With r2SCAN+U, we obtain for MgCd2NpO6 in P21/c a heat of formation of -2.3 eV atom⁻¹.

With DFT (r2SCAN), we obtain for Nb3V8Sb in P3m1 a heat of formation of 0.0 eV atom⁻¹.

Calculations on Rb5InBr6 in C2/m with r2SCAN+rVV10 yield a heat of formation of -1.8 eV atom⁻¹.

Calculations on Ni4Pd3Pt2 in C2/m with DFT (r2SCAN) yield a heat of formation of 0.0 eV atom⁻¹.

Calculations on Y3Ni4Sn2 in C2/m with DFT (r2SCAN) yield a heat of formation of -0.5 eV atom⁻¹.

With r2SCAN+rVV10, we obtain for TlPb2AcBr8 in P2/m a heat of formation of -1.4 eV atom⁻¹.

Calculations on Ba2UNpO6 in C2/m with r2SCAN+U yield a heat of formation of -3.4 eV atom⁻¹.

Calculations on CePdF6 in P-31c with DFT (r2SCAN) yield a heat of formation of -3.0 eV atom⁻¹.

Calculations on CaIrCl6 in C2/m with r2SCAN+rVV10 yield a heat of formation of -1.4 eV atom⁻¹.

Calculations on KLaSi(CN2)4 in P21212 with DFT (r2SCAN) yield a heat of formation of -0.6 eV atom⁻¹.

With DFT (r2SCAN), we obtain for VMn2Ru in F-43m a heat of formation of -0.2 eV atom⁻¹.

Calculations on MgGa2TeS6 in C2/c with DFT (r2SCAN) yield a heat of formation of -0.7 eV atom⁻¹.

With r2SCAN+rVV10, we obtain for C13H22O2 in Cc a heat of formation of -0.2 eV atom⁻¹.

With DFT (r2SCAN), we obtain for SrZr2F10 in C2/c a heat of formation of -4.1 eV atom⁻¹.

With r2SCAN+rVV10, we obtain for Zn4InSe5 in R3m a heat of formation of -0.7 eV atom⁻¹.

Calculations on ZrRu5Ga4 in P4/mmm with DFT (r2SCAN) yield a heat of formation of -0.4 eV atom⁻¹.

Calculations on VCrAlC in P63mc with DFT (r2SCAN) yield a heat of formation of -0.3 eV atom⁻¹.

Calculations on AgCu2TiS4 in I-42m with DFT (r2SCAN) yield a heat of formation of -0.7 eV atom⁻¹.

With r2SCAN+rVV10, we obtain for InP5 in Pmc21 a heat of formation of 0.0 eV atom⁻¹.

With DFT (r2SCAN), we obtain for Ti10Sn6Si in P-31m a heat of formation of -0.5 eV atom⁻¹.

Calculations on Tl3PaV2Te6 in C2/m with r2SCAN+rVV10 yield a heat of formation of -0.6 eV atom⁻¹.

With r2SCAN+rVV10, we obtain for Rb3K2AuBi2 in R-3m a heat of formation of -0.5 eV atom⁻¹.

Calculations on Sc3ZrNi2 in Pmc21 with DFT (r2SCAN) yield a heat of formation of -0.3 eV atom⁻¹.

Calculations on BaMo(PO4)2 in P-3 with r2SCAN+U yield a heat of formation of -2.7 eV atom⁻¹.

Calculations on Ca2MnBr6 in C2/m with r2SCAN+U+rVV10 yield a heat of formation of -1.9 eV atom⁻¹.

Calculations on La2In3Al2 in C2/m with DFT (r2SCAN) yield a heat of formation of -0.5 eV atom⁻¹.

Calculations on SrCo2In5 in Immm with DFT (r2SCAN) yield a heat of formation of -0.1 eV atom⁻¹.

With DFT (r2SCAN), we obtain for NaMg2RuH7 in P63/mmc a heat of formation of -0.4 eV atom⁻¹.

Calculations on Th2CoC in Cmcm with DFT (r2SCAN) yield a heat of formation of -0.3 eV atom⁻¹.

With r2SCAN+rVV10, we obtain for C14H14F3NO2 in P-1 a heat of formation of -0.4 eV atom⁻¹.

With r2SCAN+U+rVV10, we obtain for PbCdMnCl6 in P-31c a heat of formation of -1.4 eV atom⁻¹.

With DFT (r2SCAN), we obtain for Ca3Cu7Al2 in R-3m a heat of formation of -0.2 eV atom⁻¹.